Compound & System & Theory & Remark & Result \\
\hline
methylated amorphous SiO$_2$ with 2.8 Si-CH$_3$/nm² and 1.4 OH/nm² (model of SiOCH) & tricarbonyl(1,3-cyclohexadiene)ruthenium adsorbed on a full inhibitor layer of acetic acid (bound by AcOH + OH* → C2H3O2* + H2O; 0.7 per nm²), cell footprint 1.45 nm² & transition-state theory on HSE06-D3(BJ)//r2SCAN+rVV10 & not checked against measurements; one patch of a glass that a learned potential made; the slab may have a lower form; with estimated vibrations & log10 of the rate coefficient for molecular desorption in s⁻¹ at 150 °C 11.5; log10 of the rate coefficient for molecular desorption in s⁻¹ at 250 °C 12.8 \\
clean Cu(111) & tetrakis(tert-butoxo)hafnium adsorbed on a full inhibitor layer of pyridine (bound by pyridine → C5H4N* + ½ H2; 4.7 per nm²), cell footprint 1.48 nm² & transition-state theory on optB88-vdW//r2SCAN+rVV10 & not checked against measurements; with estimated vibrations & log10 of the rate coefficient for molecular desorption in s⁻¹ at 150 °C 8.2; log10 of the rate coefficient for molecular desorption in s⁻¹ at 250 °C 10.7; log10 of the rate coefficient for molecular desorption in s⁻¹ at 350 °C 12.3 \\
a-Al$_2$O$_3$ slab with 7.2 surface OH per nm² & H2 adsorbed on a full inhibitor layer of acetic acid (bound by AcOH + OH* → C2H3O2* + H2O; 5.4 per nm²), cell footprint 1.11 nm² & transition-state theory on HSE06-D3(BJ)//r2SCAN+rVV10 & r2SCAN+rVV10 missed its lab check on layers' densities and losses; one patch of a glass that a learned potential made; the reference surface relaxed to a lower form; the slab has a lower form & log10 of the rate coefficient for molecular desorption in s⁻¹ at 250 °C 13.0; log10 of the rate coefficient for molecular desorption in s⁻¹ at 350 °C 13.0; log10 of the rate coefficient for molecular desorption in s⁻¹ at 450 °C 13.0 \\
clean W(110) & tetrakis(ethylmethylamido)hafnium adsorbed on a full inhibitor layer of butanal (bound by butanal → C4H7O* + ½ H2; 4.0 per nm²), cell footprint 1.48 nm² & transition-state theory on optB88-vdW//r2SCAN+rVV10 & not checked against measurements; with estimated vibrations & log10 of the rate coefficient for molecular desorption in s⁻¹ at 150 °C 10.8; log10 of the rate coefficient for molecular desorption in s⁻¹ at 250 °C 12.6 \\
clean Ru(0001) & bis(ethylcyclopentadienyl)ruthenium adsorbed on a full inhibitor layer of butanethiol (bound by BuSH → C4H9S* + ½ H2; 5.7 per nm²), cell footprint 1.57 nm² & transition-state theory on optB88-vdW//r2SCAN+rVV10 & not checked against measurements; with estimated vibrations & log10 of the rate coefficient for molecular desorption in s⁻¹ at 150 °C 10.7; log10 of the rate coefficient for molecular desorption in s⁻¹ at 250 °C 12.1; log10 of the rate coefficient for molecular desorption in s⁻¹ at 350 °C 13.1 \\
clean (100) surface of TiN & bis(ethylcyclopentadienyl)ruthenium adsorbed on a full inhibitor layer of pivalic acid (bound by tBuCOOH → C5H9O2* + ½ H2; 3.9 per nm²), less one molecule per cell,, cell footprint 1.78 nm² & transition-state theory on r2SCAN+rVV10 & not checked against measurements; its electronic state is in doubt; with estimated vibrations & log10 of the rate coefficient for molecular desorption in s⁻¹ at 150 °C 12.2 \\
amorphous Si$_3$N$_4$ film surface with NH$_2$ and NH site densities of 4.3 and 4.3 nm⁻², respectively & (cyclopentadienyl)tris(dimethylamido)hafnium adsorbed on a full inhibitor layer of trichloro(propyl)silane (bound by Si(nPr)Cl3 + H* → SiC3H7Cl2* + HCl; 2.6 per nm²), less one molecule per cell,, cell footprint 1.16 nm² & transition-state theory on ωB97M-V//r2SCAN+rVV10 & not checked against measurements; one patch of a glass that a learned potential made; the slab has a lower form; with estimated vibrations & log10 of the rate coefficient for molecular desorption in s⁻¹ at 150 °C 10.6; log10 of the rate coefficient for molecular desorption in s⁻¹ at 250 °C 12.2 \\
a-HfO$_2$ slab with 6.7 surface OH per nm² & full inhibitor layer of trimethylamine (bound by NMe3 → NMe3*), lateral cell area 1.19 nm², 1.7 molecules per square nanometre & transition-state theory on ωB97M-V//r2SCAN+rVV10 & r2SCAN+rVV10 missed its lab check on layers' densities and losses; one more molecule would fit; one patch of a glass that a learned potential made; this layer may not form & log10 of the rate coefficient for molecular desorption in s⁻¹ at 150 °C 9.2; log10 of the rate coefficient for molecular desorption in s⁻¹ at 250 °C 10.7; log10 of the rate coefficient for molecular desorption in s⁻¹ at 350 °C 11.8; log10 of the rate coefficient for molecular desorption in s⁻¹ at 450 °C 12.5 \\